First-principles data

Ti2TaCo3 (space group Imma); r²SCAN; mean Bader charge (Ti): 1.34 e; mean Bader charge (Ta): 0.76 e; mean Bader charge (Co): -1.15 e
Ba4GeSI2 (space group No. 10); r2SCAN+rVV10; mean Bader charge (Ba): 1.32 e; mean Bader charge (Ge): -2.09 e; mean Bader charge (S): -1.49 e; mean Bader charge (I): -0.84 e
C20H26N4NiO8 (space group No. 2); r2SCAN+rVV10; mean Bader charge (N): -1.01 e; mean Bader charge (H): 0.16 e; mean Bader charge (Ni): 1.06 e; mean Bader charge (C): 0.39 e; mean Bader charge (O): -1.11 e
Ga2Ba2KF11 (space group No. 139); r²SCAN; mean Bader charge (K): 0.94 e; mean Bader charge (Ba): 1.74 e; mean Bader charge (Ga): 2.18 e; mean Bader charge (F): -0.80 e